DFT results

Na2Fe2OSe2 (I4/mmm), (100) surface, 10.0 Å film | DFT-PBEsol | work function 3.6 eV
TiCuSb (I4/mmm) | DFT-PBEsol | bulk modulus 122 GPa
MgCd3S3Se (P1), Bi substitutional on Cd (Bi_Cd) (next to 3 S and 1 Se), 1 in every 12 substituted | MS1 (remark: doubtful: it includes the strain energy of another functional's geometry) | substitution energy 2.4 eV
Ba3Mg2As4 (C2/m) | DFT (r2SCAN) | lattice constant a 17.21 Å | lattice constant b 4.588 Å | lattice constant c 7.330 Å
TeSe3O8 (C2) | DFT-PBEsol | static dielectric constant 42
ThRhSb (110) surface (F-43m), 7.0 Å thick film | TASK | electron affinity 2.7 eV
LaCr4Al8 (C2/m), Si substitutional on Al (Si_Al) (14-fold site), 1 in every 16 substituted | DFT-PBEsol | substitution energy -0.3 eV
Mg2CuAl (P63/mmc) | DFT (r2SCAN) | formation energy -0.1 eV per atom
Pb3Sn2Se5 (R-3m) | HSE12 | calculated smallest direct gap 0.452 eV
TaNb3N4O4 (C2) | DFT-PBEsol | bulk modulus 199 GPa
trirutile-type MgTa2O6, Cd substitutional on Ta (Cd_Ta), 1 in every 8 substituted | DFT (LDA) (remark: doubtful: the moment doesn't fit the electron count, so bands are partly filled on this k-mesh) | net spin moment of the cell 1.857 μB | largest spin moment on one atom 0.226 μB
Mg2PdAu4Zn (P4/mmm), Ga substitutional on Au (Ga_Au), 1 in every 16 substituted | hybrid DFT (HSE06) (remark: doubtful) | density of states within about 0.4 eV of the Fermi level 0.238 states/eV per atom
Ta2WMo (F-43m), neutral W vacancy (V_W), simulation box of 32 atoms | rSCAN | density of states within about 0.4 eV of the Fermi level 0.788 states/eV per atom
high-pressure clinoenstatite (MgSiO3) (C2/c), Sb substituting for Si, 1 in 12 | DFT-PBEsol | substitution energy 6.5 eV
Sr2Pd3InGe4 (C222), Sb substitutional on Ge (Sb_Ge) (site 2 of 3), 1 in every 12 substituted | optB88-vdW | density of states within about 0.4 eV of the Fermi level 0.429 states/eV per atom
Mg3Cd3S4Te2 (Cm), neutral Te vacancy (next to 3 Cd and 1 Mg), 36-atom cell, from the pure elements | r2SCAN+D3(BJ) (remark: doubtful: it includes the strain energy of another functional's geometry) | formation energy 2.1 eV
beta-PtO2 (110) surface (Pnnm), 6.4 Å thick film | DFT (r2SCAN) | ionization energy 6.9 eV
Pd13Tl9 (P-3m1), neutral interstitial Pd (Pd_i), Tl-rich limit, 44-atom supercell | DFT (r2SCAN) | formation energy 1.2 eV
Zr5TiZn6 (Cmmm) | DFT-PBEsol | density of states within about 0.4 eV of the Fermi level 0.558 states/eV per atom
NiCu7 (P2/m), neutral Cu vacancy (site 2 of 5), 32-atom cell, Ni-rich | hybrid DFT (HSE06) (remark: doubtful: it includes the strain energy of another functional's geometry) | formation energy 1.1 eV
Cd4HgZnSe6 (P3m1) | hybrid DFT (HSE06) | calculated widest gap near the Fermi level 1.055 eV | calculated gap between filled and empty levels 1.055 eV
ScCo2In (P4/mmm), neutral Co vacancy (V_Co), simulation box of 32 atoms | HISS | density of states within about 0.4 eV of the Fermi level 0.257 states/eV per atom
Cu6ZnAl (P-6m2), neutral C at an interstitial site (C_i), 24 atoms per supercell, pure elements as reference | DFT-PBEsol | formation energy 2.7 eV
Sr3P2 (P-3m1), neutral H at an interstitial site (H_i), P-rich limit, 30-atom supercell | SevenNet-l3i5 (machine-learned potential) | formation energy 0.0 eV